First-principles data

r²SCAN gives Y2ThNi9 (R-3m) a mass per unit volume of 9.06 g cm⁻³, a decomposition energy ΔE_d (compound minus competing phases) of -5 meV atom⁻¹, an E_coh per atom of 5.04 eV atom⁻¹ and a Fermi-level density of states of 0.91 per eV per atom.
r²SCAN predicts that ThMn7Pt24 (P4/mmm) has an incompressibility of 208 GPa.
r2SCAN+rVV10 predicts that LiIn₂Al₂Sb₃Te₂ (I4̄m2, tetragonal) has a calculated bandgap of 0.97 eV.
HSE gives BaBi₂S₄ (R3̄m, rhombohedral) a calculated lowest direct bandgap of 1.66 eV.
r2SCAN+U predicts that SrLaAlVO₆ (I4̄, tetragonal) has a volume of 11.2 Å³/atom.
r²SCAN predicts that CaCu5-type ThFe₅ has a maximum local magnetic moment of 2.69 μB, a saturation magnetization of 1.47 T, a modulus of the electron spin polarization P(E_F) of 59 % and a lowest energy among non-FM spin configurations, referenced to FM of 132 meV per magnetic atom.
HSE gives AlV(P2O7)2 (P-1) a calculated bandgap of 2.74 eV.
r²SCAN gives Lu₆PdCl₁₀ (P1̄, triclinic) an E_form of -2.04 eV atom⁻¹.
r²SCAN gives Zr₃NiPt₂ (Cmcm, orthorhombic) a modulus of rigidity (G) of 53 GPa and a modulus of elasticity in tension of 143 GPa.
r²SCAN gives a neutral O vacancy in LiAlSn2(BO3)4 (R-3) a change in total cell magnetization due to one vacancy of 0.00 μB.
r2SCAN+rVV10 gives Ti₃Sn₃Os₂O₁₆ (Pmm2, orthorhombic) a calculated lowest direct bandgap of 0.39 eV.
r²SCAN predicts that Mo3ZnSi5 (C2) has a calculated bandgap of 0.00 eV.